First-principles data

- C4H12Si (space group Pnma), P = 4 GPa: HSE06+D3 longest C–neighbour distance in the first coordination sphere 1.088 Å, ΔV/V_0 -21.98 %
- Pu2Rh2In (space group P4/mbm), +2.4% uniaxial strain along [100]: HISS computed VBM–CBM gap 0.0 eV
- Y4AsP2Se (space group P2/m): HSE06 DOS within ~0.2 eV of E_F 0.197 states/eV per atom, G_Hill 61.12 GPa, Young's modulus E in the Hill approximation 148.7 GPa, ν (Hill average) 0.217, longitudinal sound velocity v_l (polycrystalline) 5.768 km s⁻¹, transverse sound velocity v_t of the polycrystalline aggregate 3.469 km s⁻¹
- NaAuSe (space group Cmcm): r²SCAN computed VBM–CBM gap 2.1 eV
- Ti5Ga (space group Cmmm): HISS (remark: without LO-TO splitting) ω_max(Γ) 284 cm-1
- Na3BrI2 (space group Imm2), on the lattice of Ag3BrI2: HSE06 computed min. direct gap 5.173 eV, harmonic average of the effective mass of holes over crystal directions 1.429 m₀
- Ti3HfNb2GeSi2 (space group Amm2): HSE06 DOS within ~0.2 eV of E_F 0.240 states/eV per atom
- FeNiCo16 (space group C2/m): r²SCAN mean bond length between the Ni site and its 12 nearest neighbours 2.483 Å